Computed values

We ran DFT-r2SCAN on Cl on C's site next to P on Si's site in 4H-SiC [P63mc] (4H polytype, charge +2, on the C site with 4 Si at 1.89 Å and the Si site with 4 C at 1.89 to 1.90 Å, atom: Cl with 3 Si at 2.24 to 2.28 Å and 1 P at 2.74 Å, part of the defect) and found that its ground-state Bader charge of Cl is -0.89 e.

We ran r2SCAN on r2SCAN+rVV10 geometries on a Cl atom (bonded to N of the surface) of reacted Cl2 (split into Cl (on Hf) and Cl (on N)) on aminated m-HfO₂(001) surface with bridging NH₂ and bridging OH coverages of 3.8 and 3.8 nm⁻², respectively (adsorbate coverage of 0.95 per nm²) (remark: the surface is metastable, as it has a lower form; other products may be lower) and found that its ground-state Bader charge of Cl is -0.03 e.

When a Cl atom (bonded to Ge of the surface; accepting an H bond from O) of reacted HCl (split into Cl (on Ge) and H2O (with OH from the slab, with no bond to the surface)) on Ge(100)-(2×1) with one OH and one H coadsorbed on each dimer in a non-alternating arrangement along the row (adsorbate coverage of 0.78 per nm²) is calculated with r2SCAN on r2SCAN+rVV10 geometries (remark: other products may be lower), the ground-state Bader charge of Cl is -0.58 e, the final-state Bader charge of Cl, including the core-hole charge is 0.06 e and the Bader electrons gained by the adsorbate upon core-hole creation (overestimates the charge transfer) is 0.36.

We ran r2SCAN on r2SCAN+rVV10 geometries on a Cl atom (in Cl3Ti; bonded to Ti, and to Mg of the surface) of the adsorbed product of the step TiCl4 → TiCl3* + Cl* on bare MgO(100) surface (adsorbate coverage of 0.71 per nm²) (remark: the product may have lower forms) and found that its ground-state Bader charge of Cl is -0.70 e, its final-state Bader charge of Cl, including the core-hole charge is 0.01 e and its Bader electrons gained by the adsorbate upon core-hole creation (overestimates the charge transfer) is 0.21.

We ran r2SCAN on r2SCAN+rVV10 geometries on a Cl atom (bonded to 2 F, and to O of the surface) of intact adsorbed ClF3 on (001)-oriented anatase TiO₂ after surface hydroxylation (4.7 × 10¹⁴ terminal OH groups/cm²) (adsorbate coverage of 0.78 per nm²) (remark: the real surface's full reconstruction is left out; partly dissociated, with a bond stretched by over 18%; less sure, as electrons probably drifted into a level that the hole pulls down) and found that its final-state Bader charge of Cl, including the core-hole charge is 1.04 e and its Bader electrons gained by the adsorbate upon core-hole creation (overestimates the charge transfer) is 0.80.

When a Cl atom (in Cl4W; bonded to W) of the adsorbed product of the step WCl5 → WCl4* + Cl* on bare Ir(111) (coverage 0.98 per nm²) is calculated with r2SCAN on r2SCAN+rVV10 geometries (remark: the product may have lower forms), the ground-state Bader charge of Cl is -0.50 e, the final-state Bader charge of Cl, including the core-hole charge is 0.04 e and the Bader electrons gained by the adsorbate upon core-hole creation (overestimates the charge transfer) is 0.84.

We ran DFT-r2SCAN on Cl interstitial migration in gold (Au) [Fm-3m, No. 225] (highest-energy TS for 3D migration, Cl neighbors: 7 Au) and found that its Bader charge on Cl is -0.39 e and its chlorine atomic volume V from Bader partitioning is 15.4 Å^3.

When a Cl atom (in AlCl2; bonded to Al, and to Cu of the surface) of the adsorbed product of the step AlCl3 → AlCl2* + Cl* on clean (111) surface of copper (adsorbate coverage of 1.14 per nm²) is calculated with r2SCAN on r2SCAN+rVV10 geometries (remark: the product may have lower forms), the ground-state Bader charge of Cl is -0.76 e, the final-state Bader charge of Cl, including the core-hole charge is -0.08 e and the Bader electrons gained by the adsorbate upon core-hole creation (overestimates the charge transfer) is 0.60.

When a Cl atom (bonded to Ti, and to Co of the surface; one of 2 alike) of intact adsorbed TiCl4 on bare Co(0001) (coverage 1.19 per nm²) is calculated with r2SCAN on r2SCAN+rVV10 geometries, the ground-state Bader charge of Cl is -0.61 e, the final-state Bader charge of Cl, including the core-hole charge is -0.04 e and the Bader electrons gained by the adsorbate upon core-hole creation (overestimates the charge transfer) is 0.64.

When a Cl atom (bonded to W; one of 3 alike) of intact adsorbed WCl5 on low-cristobalite SiO₂ (101) facet terminated by single silanols at 4.9/nm² (adsorbate coverage of 0.61 per nm²) is calculated with r2SCAN on r2SCAN+rVV10 geometries, the ground-state Bader charge of Cl is -0.47 e.

We ran r2SCAN on r2SCAN+rVV10 geometries on a Cl atom (in Cl3Ti; bonded to Ti, and to Ga of the surface; one of 2 alike) of the adsorbed product of the step TiCl4 → TiCl3* + Cl* on bare β-Ga2O3(010) (coverage 0.73 per nm²) (remark: the surface is metastable, as it has a lower form; the product may have lower forms) and found that its ground-state Bader charge of Cl is -0.59 e, its final-state Bader charge of Cl, including the core-hole charge is 0.07 e and its Bader electrons gained by the adsorbate upon core-hole creation (overestimates the charge transfer) is 0.28.

When a Cl atom (bonded to W) of intact adsorbed WCl5 on bare NiSi (010) substrate (Pnma axes, b < a, c) (adsorbate coverage of 0.89 per nm²) is calculated with r2SCAN on r2SCAN+rVV10 geometries (remark: the thin slab distorts; the surface is metastable, as it has a lower form; at best metastable, as a reacted form is lower), the ground-state Bader charge of Cl is -0.51 e.